Calculated properties

| crystal | case | method | remark | quadrupole coupling C_Q of ⁶⁷Zn [MHz] | field-gradient asymmetry η |
|---|---|---|---|---|---|
| low-density a-InGaZnO<sub>4</sub> model with ρ = 5.24 g·cm⁻³ | Zn atom (bonded to 4 O; 2.94 Å from the defect) at an O vacancy holding one H (charge +1; as H on metal; the missing O was bonded to 1 In, 1 Ga and 1 Zn; nearest metals Ga at 1.6 Å, Zn at 2.1 Å, In at 2.5 Å, Zn at 3.0 Å and In at 3.6 Å) | r²SCAN | such values missed their lab check; a learned potential made the glass | 26.5 | 0.72 |